At the r2SCAN+D3(BJ) level, hexagonal Sr3Cu2AgZn3 (space group P-62c, #190) (remark: doubtful: the cell and its end members may not have kept one structure) shows an E_mix (ref. SrAgZn and SrCuZn, both P-62m) of -0.410 meV atom⁻¹.